Simulation summary

crystal	space group	system	theory	remark	formation energy [eV per atom]
ordered Zr₀.₂₅Ti₀.₇₅S₂	R3̄m, no. 166	-	r²SCAN+D3(BJ)	-	-1.62
AgNbWO₆	P4̄2₁m, no. 113	-	r2SCAN	-	-2.19
Co₃Ge₂S₂	R3̄m, no. 166	-	LDA	-	-0.39
Ni₂Ag₂Cu₃Al₃	Cm, no. 8	-	LDA	doubtful: it includes the strain energy of another functional's geometry	-0.10
InCuTiCl₆	P312, no. 149	-	SevenNet-l3i5 (machine-learned potential)	-	-1.17
barium titanium selenide	P6₃/mmc, no. 194	-	r2SCAN	-	-1.75
Sc₄ZrHg	P4/mmm, no. 123	-	r²SCAN+SOC	-	-0.17
BaPbHf₂O₆	Pmm2, no. 25	-	LDA	doubtful: it includes the strain energy of another functional's geometry	-3.26
Hg2Zn3STe4	R3m	-	PBEsol	-	-0.29
Sr₂ZrSnO₆	Pmm2, no. 25	-	SevenNet-l3i5 (machine-learned potential)	-	-2.69
ordered Cs₀.₅Na₀.₅MgSb₀.₇₅As₀.₂₅	I4mm, no. 107	-	r2SCAN	-	-0.69
RbCuC₂	P4₂/mmc, no. 131	-	r²SCAN+rVV10	-	0.23
ordered In₀.₅Ga₀.₅Cl₃	C2, no. 5	-	r2SCAN	doubtful: it includes the strain energy of another functional's geometry	-1.32
CdCuO₂	I4̄2d, no. 122	-	WC	doubtful: it includes the strain energy of another functional's geometry	-0.76
La₂C₂N₄ClF	Pm, no. 6	-	vdW-DF-C09	doubtful: it includes the strain energy of another functional's geometry	-1.71
Cu₆Fe₂SnS₈	P4̄m2, no. 115	-	PBEsol	not the ground state	-0.35
Ca₄TiRuO₈	Cmmm, no. 65	-	PBEsol	-	-2.70
ordered Ba₀.₂₅Ca₀.₇₅S	Cmmm, no. 65	P-1 order	r2SCAN	-	-2.39
SrAg₂Te₂	P3̄m1, no. 164	-	MACE-MPA-0 (machine-learned potential)	-	-0.76
C₄H₅BrAtN₃	P1̄, no. 2	-	optB86b-vdW	doubtful: it includes the strain energy of another functional's geometry	-0.12
ordered In₀.₃₇₅Ga₀.₅Al₀.₁₂₅As	Pm, no. 6	-	r2SCAN	-	-0.42
Co₅Ni₇	Cmmm, no. 65	-	MACE-MPA-0 (machine-learned potential)	-	0.00
CaAuAs	I4₁md, no. 109	-	RPA@r²SCAN	-	-0.80
Rb₂SCl₄Br₂	I4/mmm, no. 139	-	PET-OMat-S (machine-learned potential)	-	-1.10